Simulation summary

BiNiF6 (P312); r2SCAN; average spin moment per Ni atom including induced moments 1.21 μ_B
CrF₆In₃ (No. 148); HSE06; calculated band gap Eg 2.11 eV
AlPd₃Y₃ (No. 63); r2SCAN; average Y Bader charge 1.64 e; average Pd Bader charge -1.91 e; average Al Bader charge 0.81 e
C10H12O3N2 (P1); HSE06; calculated smallest direct gap 6.17 eV; calculated Eg (with SOC) 6.13 eV
As₄Ba₃Si (No. 62); r2SCAN+rVV10; electron effective mass m* 1.50 m0
O₃RuTl (No. 148); r2SCAN+rVV10; 2p-projected electron count per O site in the occupied bands 4.8; band center ε_2p − E_VBM of occupied O states -4.16 eV
SnGeSe2 (Pmc21); r2SCAN+rVV10; dE_g/dP -58.3 meV/GPa; calculated ∂Eg/∂(ln V) 1.65 eV; bulk modulus under hydrostatic loading 28.2 GPa
Mn₃NRu (No. 47); r2SCAN + SOC; magneto-crystalline anisotropy energy density K_MCA 3.83 MJ/m³; magnetocrystalline anisotropy (MCA) 0.47 meV per magnetic atom